Task: estimate the DFT-r2SCAN result for Sr$_{3}$Pd$_{2}$Cu$_{3}$ (space group Cmcm).
Answer: Drude plasma energy ħΩ_p 3.19 eV, Fermi velocity v$_{F}$ (rms) 5.33 ×10⁵ m/s, ρ$_{0}$ × λ 27.6 ×10⁻¹⁶ Ω m², smallest intraband plasma frequency 2.84 eV, plasma frequency along the direction where it is highest 3.62 eV and product of resistivity and electron mean free path along the most favourable axis 24.2 ×10⁻¹⁶ Ω m²

Q: What does DFT-r2SCAN give for Mg5Pt10Si16 (space group F-43m)?
A: The Drude plasma energy ħΩ_p is 1.63 eV, the Fermi velocity v$_{F}$ (rms) is 2.90 ×10⁵ m/s and the ρ$_{0}$ × λ is 60.1 ×10⁻¹⁶ Ω m².

Task: estimate the DFT-r2SCAN result for MnPdCu$_{4}$ (space group C2/m).
Answer: Drude plasma energy ħΩ_p 6.36 eV, Fermi velocity v$_{F}$ (rms) 7.84 ×10⁵ m/s, ρ$_{0}$ × λ 10.2 ×10⁻¹⁶ Ω m², smallest intraband plasma frequency 5.74 eV, plasma frequency along the direction where it is highest 7.00 eV and product of resistivity and electron mean free path along the most favourable axis 8.52 ×10⁻¹⁶ Ω m²

Q: What does DFT-r2SCAN give for Ti4SiC2Sb (space group P-6m2)?
A: The Drude plasma energy ħΩ_p is 4.85 eV, the Fermi velocity v$_{F}$ (rms) is 5.18 ×10⁵ m/s, the ρ$_{0}$ × λ is 11.3 ×10⁻¹⁶ Ω m², the smallest intraband plasma frequency is 3.47 eV, the plasma frequency along the direction where it is highest is 5.41 eV and the product of resistivity and electron mean free path along the most favourable axis is 9.24 ×10⁻¹⁶ Ω m².